Calculated properties

At the PBEsol level, Cu4Rh2NiAl7 intermetallic (space group C2/m) (on the lattice of Ru4Rh2NiAl7) shows an electronic density of states near the Fermi level (within about 0.4 eV) of 0.293 states/eV per atom.
At the LDA level, Fe2Mo intermetallic (space group P6_3/mmc) (remark: doubtful: the average over energy may be far from the value at the Fermi level itself, and can even change the other way) shows an electronic density of states near the Fermi level (within about 0.4 eV) of 1.271 states/eV per atom.
At the r2SCAN+SOC level, vanadium(II) oxide (VO) (space group F-43m) (remark: not the ground state) shows an electronic density of states near the Fermi level (within about 0.4 eV) of 0.480 states/eV per atom, a max. atomic spin moment ms of 2.097 μB, a largest magnitude of the atomic orbital moment μL of 0.019 μB and an energy relative to the R-3m phase of -122.3 meV atom⁻¹.
At the PBEsol level, copper(II) aluminate spinel (-0.5% uniaxial strain along [111]) shows an electronic density of states near the Fermi level (within about 0.4 eV) of 0.485 states/eV per atom, a spin polarization near the Fermi level of -69.13 %, a max. atomic spin moment ms of 0.635 μB, an E_strained − E_unstrained of 0.171 meV atom⁻¹ and a uniaxial tensile stress (negative in compression) of -1.065 GPa.
According to BEEF-vdW, vanadium molybdenum selenide (V2MoSe6) (space group P-1) (P-1 order) has an electronic density of states near the Fermi level (within about 0.4 eV) of 0.511 states/eV per atom.
According to r2SCAN, Ba4TiRu3O12 (space group R-3m) (at 5 GPa) (remark: doubtful: the average over energy may be far from the value at the Fermi level itself, and can even change the other way) has an electronic density of states near the Fermi level (within about 0.4 eV) of 0.297 states/eV per atom and a spin polarization near the Fermi level of -53.10 %.
According to PBEsol, palladium nickel tin antimonide (Pd3NiSn2Sb6) (space group R-3) (on the lattice of Pd3AuSn2Sb6) has an electronic density of states near the Fermi level (within about 0.4 eV) of 0.454 states/eV per atom.
At the HSEsol+SOC level, TaCo intermetallic (space group Pmma) (on the lattice of TaIr) shows an electronic density of states near the Fermi level (within about 0.4 eV) of 0.729 states/eV per atom.
According to HSE06, Ti5NbNi6 intermetallic (space group Immm) has an electronic density of states near the Fermi level (within about 0.4 eV) of 0.627 states/eV per atom.
According to mBEEF, silver tin telluride (Ag3SnTe4) (space group Pmn2_1) has an electronic density of states near the Fermi level (within about 0.4 eV) of 0.492 states/eV per atom.
According to LDA, chromium disulfide (CrS2) (space group Pa-3) has an electronic density of states near the Fermi level (within about 0.4 eV) of 0.354 states/eV per atom, a spin polarization near the Fermi level of -76.24 % and a max. atomic spin moment ms of 2.126 μB.
According to LDA, V6Ta4GeSi (space group P-3m1) has an electronic density of states near the Fermi level (within about 0.4 eV) of 1.076 states/eV per atom.
According to r2SCAN, Co12Ag3Pd intermetallic (space group P-6m2) has an electronic density of states near the Fermi level (within about 0.4 eV) of 0.793 states/eV per atom, a spin polarization near the Fermi level of -66.07 % and a max. atomic spin moment ms of 1.940 μB.
According to mBEEF, CsVSe2 (space group C2/c) (spins alternating (110) planes) has an electronic density of states near the Fermi level (within about 0.4 eV) of 0.503 states/eV per atom and a max. atomic spin moment ms of 2.055 μB.
At the TM level, Fe5PtNi6 intermetallic (space group Immm) shows an electronic density of states near the Fermi level (within about 0.4 eV) of 0.685 states/eV per atom, a spin polarization near the Fermi level of -43.84 % and a max. atomic spin moment ms of 2.801 μB.
At the LDA level, Y4Sb3Bi (space group Pmmm) shows an electronic density of states near the Fermi level (within about 0.4 eV) of 0.152 states/eV per atom.
At the HSE06 level, Sr3Rh7Cu2 intermetallic (space group R-3m) (at 5 GPa) shows an electronic density of states near the Fermi level (within about 0.4 eV) of 0.622 states/eV per atom.
According to r2SCAN, MoCoCaSrO6 (space group I-4) has an electronic density of states near the Fermi level (within about 0.4 eV) of 0.179 states/eV per atom and a max. atomic spin moment ms of 2.673 μB.
According to PBEsol, vanadium palladium gold sulfide (V2PdAuS4) (space group P312) has an electronic density of states near the Fermi level (within about 0.4 eV) of 0.430 states/eV per atom.
According to rVV10, Ta2WS2Se2Te2 (space group P3m1) has an electronic density of states near the Fermi level (within about 0.4 eV) of 0.616 states/eV per atom.
At the LDA level, aluminium (Al) (space group R-3m) shows an electronic density of states near the Fermi level (within about 0.4 eV) of 0.239 states/eV per atom.
According to LDA, Y3Ag2Al7 intermetallic (space group R-3m) has an electronic density of states near the Fermi level (within about 0.4 eV) of 0.379 states/eV per atom.
At the PBEsol+SOC level, BaLaP2O8 (space group P-3m1) (on the lattice of BaScP2O8) shows an electronic density of states near the Fermi level (within about 0.4 eV) of 0.701 states/eV per atom.
At the TM level, MnAu5Al intermetallic (space group P4/mmm) shows an electronic density of states near the Fermi level (within about 0.4 eV) of 0.363 states/eV per atom and a max. atomic spin moment ms of 4.142 μB.
At the r2SCAN level, Ni2Cu5 intermetallic (space group C2/c) shows an electronic density of states near the Fermi level (within about 0.4 eV) of 0.685 states/eV per atom.
At the PBEsol level, Zr5CdPb3 intermetallic (space group P6_3/mcm) (-1% biaxial strain in the (0001) plane) shows an electronic density of states near the Fermi level (within about 0.4 eV) of 0.749 states/eV per atom, an E_strained − E_unstrained of 4.097 meV atom⁻¹ and an average in-plane stress (tensile positive) of -2.673 GPa.
According to r2SCAN, La2PdAuAg4 intermetallic (space group P1) has an electronic density of states near the Fermi level (within about 0.4 eV) of 0.368 states/eV per atom.
At the HSE06+D3(BJ) level, zirconium tin platinum selenide (ZrSnPt3Se10) (space group P3m1) shows an electronic density of states near the Fermi level (within about 0.4 eV) of 0.090 states/eV per atom.
At the HSE06 level, FeMn3Pt3 intermetallic (space group P1) shows an electronic density of states near the Fermi level (within about 0.4 eV) of 0.381 states/eV per atom and a max. atomic spin moment ms of 4.213 μB.
At the r2SCAN level, zirconium titanium boride (ZrTiB2) (space group P2_1/c) (on the lattice of TiVB2) shows an electronic density of states near the Fermi level (within about 0.4 eV) of 0.470 states/eV per atom.
At the LDA level, lanthanum iridium oxide (La4IrO7) (space group C2/m) (at 8 GPa) shows an electronic density of states near the Fermi level (within about 0.4 eV) of 0.230 states/eV per atom.
At the rMS-RPBEl level, Mg2Sc3MnS8 (space group R-3m) (at 2 GPa) shows an electronic density of states near the Fermi level (within about 0.4 eV) of 0.140 states/eV per atom, a spin polarization near the Fermi level of 99.68 % and a max. atomic spin moment ms of 3.753 μB.